formula & symmetry & case & method & remark & result \\
\hline
Ta2NbP & Cmcm & (010) surface, 14.4 Å film & hybrid DFT (HSE06) & doubtful: it includes the strain energy of another functional's geometry & γ$_{surf}$ 2.82 J/m2 \\
rhombohedral perovskite LaCuO$_{3}$ & - & point defect $\mathrm{Cd_{Cu}}$, 12.5% Cd & r2SCAN+SOC & - & near-Fermi-level density of states (DOS, window half-width ≈ 0.4 eV) 0.237 states/eV per atom \\
TiSn$_{2}$S$_{2}$Se$_{4}$ & C2/m & nanosheet, 1 layer & mBEEF & - & ionisation energy 6.20 eV \\
NbPt8 & I4/mmm & (001) surface, 5.9 Å film & rMS-RPBEl & - & near-Fermi-level density of states (DOS, window half-width ≈ 0.2 eV) 0.916 states/eV per atom \\
Sc$_{4}$CoPd$_{2}$Zn & R$\bar{3}$m & (10$\bar{1}$0)-oriented surface, 5.3 Å film & r2SCAN+rVV10 & - & work function Φ 3.46 eV \\
ZnCdMnNbO$_{6}$ & P1 & - & DFT (r2SCAN) & - & bulk modulus K 149 GPa \\
Hf5ZrS3 & R3 & - & DFT (r2SCAN) & - & transverse sound velocity v$_{t}$ of the polycrystalline aggregate 2.519 km s⁻¹; Θ$_{D}$ (elastic) 311.1 K \\
LaNiGe$_{3}$ & I4mm & (100)-oriented surface, 6.6 Å film & DFT-PBEsol & - & work function Φ 3.97 eV \\